Calculated properties

compound	system	method	remark	log10 of the rate constant of the reaction from the adsorbed state in s⁻¹ (250 °C)
amorphous SiO2 with 4.1 OH per 100 Å² of surface	reaction Mo(C6H6)2 → Mo(C6H6)* + C6H6, at a gas pressure of 10 Pa, in a 1.45 nm² simulation cell	transition-state theory on HSE06-D3(BJ)//r2SCAN+rVV10	r2SCAN+rVV10 missed its lab check on sticking probabilities; a lower path may exist; one patch of a glass that a learned potential made; the products lie above the transition state; the slab has a lower form; with estimated vibrations	-4.1